Simulation summary

PET-OMAD-S (machine-learned potential) predicts that Ba4In2TeSe7 [P1] (remark: doubtful: the cell and its end members may not have kept one structure) has an energy of mixing ΔE_mix (reference states: Ba₂InTe₄ and Ba₂InSe₄, both in space group P21/m) of -3.320 meV per atom.
optB88-vdW gives Co2 Fe1 Ni1 [R3m, #160] (remark: doubtful: it includes the strain energy of another functional's geometry) a ΔE_f of 0.03 eV atom⁻¹.
GGA-PBEsol gives Ag1 Y5 [P4/mmm, #123] a calculated bandgap of 0.00 eV.
PET-OMat-S (machine-learned potential) gives Al1 Cu2 Fe1 S4 [I4̄, #82] a ΔE_f of -0.56 eV atom⁻¹.
r2SCAN+rVV10 predicts that a neutral fluorine monovacancy (site 2 of 3) in Ba1 F5 I1 Sn2 [Pmma, #51] (36-atom cell, from the pure elements) has a defect formation enthalpy ΔH_f of 5.46 eV.
r²SCAN gives Cr3 N1(112̄0) [P6₃22, #182] (9.2 Å film) a near-Fermi-level density of states (DOS, window half-width ≈ 0.2 eV) of 0.901 states/eV per atom.
GGA-PBEsol gives Al1 Ru4 Ti5(101) [P4/mmm, #123] (12.0 Å film) a WF of 3.86 eV.
r²SCAN predicts that a neutral zirconium monovacancy in F6 Ni1 Zr1 [R3̄, #148] (32-atom cell) (remark: doubtful) has a cell spin magnetic moment of 6 μ_B and a largest local magnetic moment (spin contribution) of 1.850 μ_B.
HSE06 predicts that Cu6 Ni5 [C2/m, #12] has a calculated bandgap of 0.00 eV.
HISS gives a neutral native arsenic interstitial in arsenic monosulfide [P2₁2₁2₁, #19] (32-atom cell) a calculated electronic gap between occupied and empty levels of 1.349 eV, a cell spin magnetic moment of 1 μ_B and a largest local magnetic moment (spin contribution) of 0.331 μ_B.
r²SCAN gives thallium-site mercury (site 1 of 2) in Cs1 I4 Rb1 Tl2 [P2/m, #10] (1 in 8) a substitutional energy of 1.85 eV.
GGA-PBEsol gives S substituting for O in RaBiO2I [C2/c] (1 in 12) a substitutional energy of 2.58 eV.
rev-vdW-DF2 predicts that Br2 Cl1 Lu1 [C2/m, #12] has an average volume per atom of 31.7 Å^3/atom.
LDA gives the (100) surface of MnFe2Ni3 [P4/nmm] (3.5 Å film) (remark: doubtful) a spin polarisation in the vicinity of the Fermi level of -56.20 %.
LDA predicts that Ca1 La2 Mg1(110) [P4/mmm, #123] (14.1 Å film) has a near-Fermi-level density of states (DOS, window half-width ≈ 0.2 eV) of 1.218 states/eV per atom.
rev-vdW-DF2 predicts that Rh1 W1(100) [Pmma, #51] (8.8 Å film) has a WF of 5.15 eV.
optB88-vdW gives Pd1 Sn1(101̄0) [P6₃/mmc, #194] (7.1 Å film) a near-Fermi-level density of states (DOS, window half-width ≈ 0.2 eV) of 0.466 states/eV per atom.
GGA-PBEsol gives calcium-site sodium in As1 Ca2 Cs2 P1 [P4mm, #99] (1 in 8) a substitutional energy of 2.16 eV.
MACE-MPA-0 (machine-learned potential) gives Zr5Se7O [R3m] a shear sound speed (polycrystalline) of 2.416 km/s and a Θ_D (elastic) of 278.7 K.
r2SCAN+SOC gives a neutral zirconium-on-indium antisite in In1 Pd1 Zr6 [Pm3̄, #200] (32-atom cell, from the pure elements) (remark: doubtful: it includes the strain energy of another functional's geometry) a defect formation enthalpy ΔH_f of 1.65 eV.
GGA-PBEsol predicts that Ba4TeSe3 [Im-3m] has a m_h* (harmonic average over directions) of 0.284 m_e, a G_H of 20.77 GPa, a Young's modulus (Voigt–Reuss–Hill average) of 53.47 GPa, a highest Γ-point phonon frequency of the simulation cell of 125.8 cm^-1, a Poisson's ratio (Hill) of 0.287 and a polycrystalline longitudinal sound velocity of 3.404 km/s.
r²SCAN gives a neutral tin-on-arsenic antisite in As1 C2 Sn1 Ta4 [P6̄m2, #187] (32-atom cell, from the pure elements) a defect formation enthalpy ΔH_f of 2.14 eV.
PET-OMat-S (machine-learned potential) predicts that CoB [Pnma] has a ΔE_f of -0.38 eV atom⁻¹.
r2SCAN+D3(BJ)-ATM gives Hf2 N1 Ti1(100) [Immm, #71] (11.3 Å film) a surface energy per unit area of 2.83 J m-2.
GFN1-xTB (tight binding) gives Ge2Si [C2] a calculated max. energy gap near E_F of 0.674 eV and a calculated electronic gap between occupied and empty levels of 0.674 eV.
GGA-PBEsol gives the (010) surface of Ti3Pt2PdZn2Al [Amm2] (19.3 Å film) a surface energy per unit area of 2.35 J m-2.
r²SCAN predicts that a neutral native yttrium interstitial in barium yttrium oxide [Fd3̄m, #227] (28-atom cell) (remark: doubtful: the cell, or its vacuum, may be too small for this result) has a calculated max. energy gap near E_F of 2.758 eV.
GGA-PBEsol gives a neutral native fluorine interstitial in Au1 F6 Rb1 [R3̄, #148] (24-atom cell, from the pure elements) a defect formation enthalpy ΔH_f of 1.03 eV.
r²SCAN predicts that Bi1 Hf1 Mg1 [P4/nmm, #129] has a ΔE_f of -0.31 eV atom⁻¹.
rev-vdW-DF2 gives Rh1 Sn2 [I4/mcm, #140] a near-Fermi-level density of states (DOS, window half-width ≈ 0.4 eV) of 0.409 states/eV per atom.
r²SCAN predicts that La6GeTe3S2 [C2/m] has an a of 7.583 angstrom, a unit-cell edge length b of 13.11 angstrom and a unit cell dimension c of 7.842 angstrom.
SevenNet-l3i5 (machine-learned potential) predicts that Cl6 Ir1 Mg1 Rb1 [P312, #149] has a G_H of 8.98 GPa, a Young's modulus (Voigt–Reuss–Hill average) of 23.80 GPa, a second-order elastic constant C11 of 43.12 GPa, a second-order elastic constant C12 of 18.54 GPa, a second-order elastic constant C13 of 14.88 GPa and a second-order elastic constant C33 of 27.53 GPa.